Simulation summary

Calculations on Bi2OTe2 (P4/nmm) with r2SCAN+D3(BJ) yield a theoretical band-gap energy of 0.63 eV. Calculations on MnFeO3 (R3c) with WC (remark: not the ground state) yield a theoretical band-gap energy of 0.00 eV.